Q: What does HSE03 give for Mo2Nb2CN2 (space group Imm2, No. 44)?
A: The density of states within about 0.2 eV of the Fermi energy is 0.354 states/eV per atom.

Q: What does r2SCAN meta-GGA give for intermetallic ScPt2Zn (space group I4/mmm, No. 139)?
A: The density of states within about 0.2 eV of the Fermi energy is 0.273 states/eV per atom and the ⟨vF⟩ is 7.879 10⁵ m/s.

Q: What does r2SCAN meta-GGA give for Ni3Sn-type InTi3?
A: The density of states within about 0.2 eV of the Fermi energy is 0.833 states/eV per atom.

Q: What does LAK give for intermetallic InAl5 (space group P4/mmm, No. 123)?
A: The density of states within about 0.2 eV of the Fermi energy is 0.390 states/eV per atom.

Q: What does OFR2 give for intermetallic Ru3Ir (space group Pmm2, No. 25)?
A: The density of states within about 0.2 eV of the Fermi energy is 0.825 states/eV per atom and the energy per atom referenced to the P63/mmc structure is 8.63 meV per atom.

Task: estimate the HSEsol result for TiRh7 (space group Fm-3m).
Answer: density of states within about 0.2 eV of the Fermi energy 0.795 states/eV per atom

Task: estimate the SOGGA result for ordered RuGa0.5Al0.5 (space group Fm-3m, No. 225) (lattice parameters set to Co2GaAl values).
Answer: density of states within about 0.2 eV of the Fermi energy 0.651 states/eV per atom and ⟨vF⟩ 6.028 10⁵ m/s

Q: What does PBEsol+SOC give for intermetallic WAl5 (space group R32, No. 155) (uniaxial [1-100] strain of +2.4%)?
A: The density of states within about 0.2 eV of the Fermi energy is 0.262 states/eV per atom.